When Ge-doped GaAs (F-43m, 6.9×10²⁰ cm⁻³, 3.12% of Ga sites substituted) (neutral dopants in a periodic supercell, undoped r2SCAN lattice parameters, without SOC) is calculated with HSE06 on r2SCAN geometries (remark: not checked against measurements), the computed band gap of the undoped host is 1.304 eV.
When gaseous Mg(NCO)2 (name: bis(isocyanato)magnesium) is calculated with ωB97M-V//ωB97X-D3(BJ), the Mg 3s share of the extra electron's orbital in the relaxed anion is 64 %, the N 2s share of the extra electron's orbital in the relaxed anion is 6 %, the share of the extra electron's orbital in the relaxed anion that lies outside the free atoms' occupied shells is 25 % and the root-mean-square radius of the extra electron's orbital in the relaxed anion is 2.2 Å.
We ran RPBE//rev-vdW-DF2 on Rh–ring bond cleavage in Rh(cyclo[CCHCHCHCH])(C<sub>2</sub>H<sub>4</sub>)<sub>2</sub>* on Rh(111) to give adsorbed Rh(C<sub>2</sub>H<sub>4</sub>)<sub>2</sub> and adsorbed cyclo[CCHCHCHCH] (remark: this method puts whole depositions too far uphill) and found that its reaction energy (each species adsorbed separately) is 0.40 eV.
When the Br<sub>C</sub> defect in 3C-SiC is calculated with r2SCAN with HSE06 band edges (remark: an unsure finite-size correction), the transition level above valence band (+3/+2) is 1.42 eV and the transition level below conduction band (+3/+2) is 0.81 eV.
When a 2-atom Mn cluster on TiN(111), with a full layer of NH in the places of the next N (unreacted with the surface) is calculated with r2SCAN+rVV10 (remark: this method missed its lab check; an idealized termination), the energy of the heaped or upright form less the flat-lying form is 1.31 eV.
When SiHOC(CH3)(CHC(CH3)(O)) adsorbed on Ru/Si-terminated CsCl-type RuSi(110) is calculated with RPBE//rev-vdW-DF2 (remark: the same calculation in rev-vdW-DF2 missed its lab check), the formation energy (against CH4(g), H2O(g), SiH4(g) and H2(g)) is 6.25 eV.
We ran HSE06-D3(BJ)//r2SCAN+rVV10 on the reaction Mo(CO)6 → MoC6O6(NH2)* (in which the surface's Si-N bond parts, with what it took from the surface in brackets) at a full inhibitor layer of butanoic acid (bound by nPrCOOH + NH2* → C4H7O2* + NH3; 4.3 per nm²), less one molecule per cell, on a-Si<sub>3</sub>N<sub>4</sub> with 4.3 NH<sub>2</sub>/nm² and 4.3 NH/nm² (1.16 nm² of surface per supercell) (remark: not checked against measurements; its edge-sharing tetrahedra may be unusually reactive; one patch of a glass that a learned potential made; the slab has a lower form) and found that its transition-state energy (relative to the separated reactants) is 1.21 eV, its activation barrier (from the adsorbed state) is 1.87 eV, its shift of the transition-state energy by the inhibitor (inhibited less uninhibited surface, each at its best site) is 0.33 eV and its reaction energy (from the separated reactants to the adsorbed products) is -0.35 eV.
When antipolar o-ZrO<sub>2</sub> (Pbca) with 3.12% of cation sites occupied by Sc and 3.12% by Nb (zero stress, one Zr<sub>30</sub>ScNbO<sub>64</sub> special quasirandom structure (SQS)) is calculated with HSE06 on r2SCAN+rVV10 geometries (remark: not checked against measurements), the highest filled level relative to the polar Pca21 phase's (aligned at the anions) is -0.12 eV and the lowest empty level relative to the polar Pca21 phase's (aligned at the anions) is -0.06 eV.
We ran r2SCAN+rVV10 on the band of the antisymmetric Mo-N stretch of NH2 bonded to two Mo (one mode per cell) at the reacting site after the step NH3 → NH2* + H* (NH3 dissociates at a bond to H) on pristine Mo(110) (computational cell 1.1 nm² in area) (remark: not checked against measurements; the product may have lower forms) and found that its infrared intensity (per cell, field normal to the surface) is 0.0 km/mol.
We ran hybrid DFT (HSE06) on the Cu<sub>Cd</sub> defect in zinc blende CdTe in F-43m, No. 216 (using elemental reference phases for the atomic chemical potentials) (remark: not checked against measurements) and found that its formation energy with Fermi level in mid gap is 0.97 eV, its most stable charge with Fermi level in mid gap is -1 e, its formation energy with Fermi level at valence band top (charge 0) is 1.52 eV and its formation energy with Fermi level at valence band top (charge -1) is 1.76 eV.
We ran r2SCAN with semicore states on an O atom (bonded to 2 In and 2 Zn at 1.91 to 2.32 Å) in amorphous In-Ga-Zn oxide (In:Ga:Zn = 1:1:2) (defect-free, quenched sample 4) (remark: such values missed their lab check; a learned potential made the glass) and found that its quadrupole coupling C_Q of ¹⁷O is -2.49 MHz.
When an ordered alloy formed by replacing 1 out of every 6 Al atoms with Sc in AlN in P6<sub>3</sub>mc, No. 186 (B4 parent lattice, cell formula Al<sub>5</sub>ScN<sub>6</sub>, cell symmetry P31m, total charge 0) is calculated with RPBE, the mean lattice constant a (of the host's cell) is 3.222 Å and the mean lattice constant c (of the host's cell) is 5.073 Å.